Computed values

formula; case; method; 298 K reaction enthalpy [eV]
reaction Rh(hfac)(CO)2(g) + 1/2 BH3(g) → Rh(s) + 1/2 BH2OC(CF3)(CHC(CF3)(O))(g) + 1/2 Hhfac(g) + 2 CO(g); Hhfac: hexafluoroacetylacetone (enol), hfac: hexafluoroacetylacetonate; CCSD(T) with measured sublimation enthalpies; -0.24